First-principles data

When CH3CH2OH adsorbed on Mo(110) precovered with 1.8 CH2CHCHCH2 per nm² (1.12 nm² cell) is calculated with rev-vdW-DF2 (remark: this method missed its lab check on clean surfaces), the adsorption energy E_ads (negative = bound) is -0.82 eV and the change in adsorption energy relative to the clean surface (positive = weaker binding) is 0.10 eV.
When an O atom (bonded to 1 Ga and 2 Zn; 3.66 Å from the defect) at interstitial H (charge +1; as a hydroxyl; nearest metals Zn at 2.6 Å, In at 2.6 Å, In at 2.7 Å, Ga at 3.4 Å and Ga at 3.4 Å) in InGaZnO₄ (amorphous, quench rate = 270 K/ps) is calculated with r2SCAN meta-GGA (remark: such values missed their lab check; a learned potential made the glass), the NQCC C_Q for ¹⁷O is 5.43 MHz and the electric field gradient asymmetry parameter is 0.70.
We ran r2SCAN on HSE06 geometries on a B substitutional on Si complexed with Cu in an interstitial position (B_Si–Cuᵢ) in alpha-quartz silica [P3₂21] (charge +1, spin 1/2, about C1 symmetry, nucleus: O with 2 Si at 1.68 to 1.69 Å and 1 Cu at 1.93 Å, 1.93 Å from the atom with the most spin) and found that its C_Q(¹⁷O) is 4.97 MHz and its atomic spin population (Voronoi partitioning) is 0.038 electrons.
When N-doped amorphous In-Ga-O (one N_O, In:Ga = 2:1) (site: O, original coordination: 2 Ga (1.87, 1.92 Å) + 1 In (2.24 Å), Fermi level: CBM, reference states: ½N₂ and ½O₂) is calculated with HISS (remark: a learned potential made the glass; not checked against measurements, and a related check on crystals missed; a single hole may be bound too weakly; one site in one model; may include the glass's own relaxation), the E_f (q = 0) is 4.96 eV.
We ran HISS on a F substitutional (F_C) in diamond (carbon) (net magnetization 2 μB (q = -1), 1 μB (q = -2)) (remark: such values missed their lab check) and found that its E(q = -1, R_eq of q = -2) − E(q = -1, R_eq of q = -1) is 0.13 eV, its HR factor, q = -1, starting at the q = -2 geometry is 3.2, its effective vibrational quantum ħΩ at charge -1 along the generalized coordinate Q between charge states -1 and -2 is 42 meV, its E(q = -2, R_eq of q = -1) − E(q = -2, R_eq of q = -2) is 0.18 eV, its HR factor, q = -2, starting at the q = -1 geometry is 3.3 and its effective vibrational quantum ħΩ at charge -2 along the generalized coordinate Q between charge states -1 and -2 is 53 meV.
We ran HSE06 ΔSCF on r2SCAN+rVV10 geometries on an N atom (bonded to 2 C and Hf, and to Hf of the surface) of intact adsorbed Hf(NMe2)4 on amorphous HfO₂ with a surface OH density of 6.7 nm⁻² (surface coverage 0.84 nm⁻²) (remark: its lab check passed, but had no case like this; one small patch, and a learned potential made the glass; at best metastable, as a reacted form is lower; a bond of the surface opens) and found that its E_B(N 1s) (adsorbate-free surface E_vac = 0, calibrated to one experimental line) is 403.01 eV.
We ran HSE06 hybrid DFT on a Sn substitutional complexed with a vacancy (Sn_Si–V_Si) in diamond cubic silicon (charge +1, spin 1/2, about C2h symmetry, nucleus: Sn with 6 Si at 2.87 to 2.89 Å, part of the defect, 2.87 Å from the atom with the most spin) (remark: sensitive to the k-mesh; the isotropic part lacks core polarization) and found that its isotropic ¹¹⁹Sn hyperfine coupling constant A_iso is 541 MHz and its A_dip(¹¹⁹Sn) (A∥ = A_iso + 2A_dip) is 20.7 MHz.
We ran ωB97M-V/SMD//B3LYP-D4 on the aqueous-phase attack of the HF₂⁻ ion that cleaves the Si–N bond of Si(NHSiH₃)₂(NH₂)-NH₂ (a cluster representing silicon nitride) (3 added explicit waters, c(etchant) = 1 mol/L, along the associative path) (remark: this method missed its lab check; the change with temperature is unreliable; ωB97M-V's Si-N barriers are far below those from measured etch rates) and found that its Gibbs free energy barrier at 80 °C (largest rise from the reactants or any preceding minimum) is 43.7 kJ mol⁻¹ and its log₁₀(k_TST/s⁻¹) per bond (80 °C, [etchant] = 1 M) is 6.4.
We ran r2SCAN on r2SCAN+rVV10 geometries on the reaction Si-N + H2S → Si-SH + H-N of one molecule with one Si-N bond in Si₃N₄ in the amorphous state (attack at the Si of one SiN4 unit, 1.74 Å bond taken as typical, leaving N shared by 3 Si at 109° and 130° to this bond) (remark: barely checked against measurements; a learned potential made the glass; other bonds change too; probably about 0.2 eV too low, to judge by coupled cluster on molecules; the attacked bond doesn't fully break) and found that its transition-state energy relative to the gas-phase molecule and pristine glass is 5.00 eV.
When the gas-phase reaction Al(C2H5)2Cp → Al(C2H5)Cp + C2H5 is calculated with ωB97M(2)//PBE0-D3(BJ) (remark: not checked against measurements), the heat of reaction, ΔH, at 298 K is 306.0 kJ mol⁻¹.
We ran transition-state theory with Eckart tunneling on ωB97M-V//ωB97X-D3(BJ) on the gas-phase protolysis Rh(EtCp)(CO)2 + HI → RhI(CO)2 + EtCpH (EtCpH: 1-ethylcyclopentadiene) (remark: this method missed its lab check on rates) and found that its log10 k at 100 °C (high-pressure limit, k in cm³ molecule⁻¹ s⁻¹) is -24.8, its log10 k at 200 °C (high-pressure limit, k in cm³ molecule⁻¹ s⁻¹) is -22.5, its log10 k at 300 °C (high-pressure limit, k in cm³ molecule⁻¹ s⁻¹) is -21.0 and its log10 k at 400 °C (high-pressure limit, k in cm³ molecule⁻¹ s⁻¹) is -19.9.
We ran r2SCAN meta-GGA on missing O atom with 2 F atoms added, near the boundary of amorphous HfO₂ on amorphous InGa₃Zn₂O₈ (0.1 angstroms inside the HfO₂ (amorphous) from interface 2) (remark: one site in one model; not checked against measurements) and found that its energy required to remove 2 F as free atoms, with the charge staying at 0 is 10.45 eV.